{"formula": "LaCu3Ga4", "sg": "P4/mmm", "case": "neutral Ga vacancy, 32-atom cell", "xc": "r2SCAN", "electronic density of states near the Fermi level (within about 0.4 eV) [states/eV per atom]": 0.426}
{"formula": "BaSr2Zn", "case": "(110) film, about 8 Å thick (on the ordered crystal's own axes), with La for the outermost Ba", "xc": "HSE06", "computed E_g [eV]": 0.0}
{"formula": "Pt3 Sn1", "sg": "P6_3/mmc", "xc": "r2SCAN", "lattice parameter a [Å]": 5.711, "c [Å]": 4.631, "ρ [g/cm3]": 17.87, "average nearest-neighbor distance [Å]": 2.840, "shortest nearest-neighbor distance [Å]": 2.837}
{"formula": "ruthenium dinitride (RuN2)", "sg": "Pnnm", "xc": "LDA", "electronic density of states near the Fermi level (within about 0.4 eV) [states/eV per atom]": 0.547}